triclinic C₁₀H₁₀N₂O₈ [P-1, #2]
functional: r2SCAN+rVV10 shifted to the HSE06 gap
direct optical absorption onset E_onset at 1 μm⁻¹: 3.56 eV
calculated energy difference ΔE (absorption onset minus band gap): 0.07 eV
direct optical absorption onset E_onset at 10 μm⁻¹: 3.72 eV
linear absorption coefficient (direct transitions, 589 nm): 0.00 per μm
ideal PCE at 0.5 μm absorber thickness (direct transitions only): 1.0 %